ZrNiRuAl (F-43m) / r²SCAN / electrons per atom (filled shells, Al 3p) 2.3 / band centre from the Fermi level (filled shells, Al 3p) -3.50 eV
orthorhombic Zr<sub>6</sub>Rh<sub>5</sub>Cu (Immm) / r²SCAN / electrons per atom (filled shells, Zr 4d) 2.9 / band centre from the Fermi level (filled shells, Zr 4d) -2.85 eV / electrons per atom (filled shells, Rh 4d) 8.3 / band centre from the Fermi level (filled shells, Rh 4d) -3.26 eV / electrons per atom (filled shells, Cu 3d) 9.7 / band centre from the Fermi level (filled shells, Cu 3d) -3.47 eV
tetragonal Y<sub>2</sub>Ni<sub>3</sub>AuGa<sub>4</sub> (P-4m2) / r²SCAN / electrons per atom (filled shells, Y 4d) 2.1 / band centre from the Fermi level (filled shells, Y 4d) -2.48 eV / electrons per atom (filled shells, Ni 3d) 8.9 / band centre from the Fermi level (filled shells, Ni 3d) -1.88 eV / electrons per atom (filled shells, Au 5d) 9.5 / band centre from the Fermi level (filled shells, Au 5d) -5.45 eV
tetragonal PuOF (P4/nmm) / r²SCAN+U / electrons per atom (filled shells, F 2p) 5.5 / band centre from the valence band top (filled shells, F 2p) -6.59 eV
tetragonal Sc<sub>5</sub>NiGa<sub>4</sub> (P4/mmm) / r²SCAN / electrons per atom (filled shells, Ga 4p) 2.4 / band centre from the Fermi level (filled shells, Ga 4p) -2.70 eV
LaPdPO (P4/nmm) / r²SCAN / electrons per atom (filled shells, La 5d) 1.4 / band centre from the Fermi level (filled shells, La 5d) -4.15 eV / electrons per atom (filled shells, La 4f) 0.2 / band centre from the Fermi level (filled shells, La 4f) -3.32 eV / electrons per atom (filled shells, Pd 4d) 9.2 / band centre from the Fermi level (filled shells, Pd 4d) -4.12 eV
half-Heusler ErPdSb / r²SCAN / electrons per atom (filled shells, Er 5d) 2.1 / band centre from the valence band top (filled shells, Er 5d) -3.08 eV / electrons per atom (filled shells, Pd 4d) 9.3 / band centre from the valence band top (filled shells, Pd 4d) -4.00 eV / electrons per atom (filled shells, Sb 5s) 1.5 / band centre from the valence band top (filled shells, Sb 5s) -10.21 eV
orthorhombic Ca<sub>4</sub>AuGe<sub>3</sub> (Pmm2) / r²SCAN / electrons per atom (filled shells, Au 5d) 9.8 / band centre from the Fermi level (filled shells, Au 5d) -4.64 eV / electrons per atom (filled shells, Ge 4s) 1.6 / band centre from the Fermi level (filled shells, Ge 4s) -8.23 eV / electrons per atom (filled shells, Ge 4p) 3.7 / band centre from the Fermi level (filled shells, Ge 4p) -2.17 eV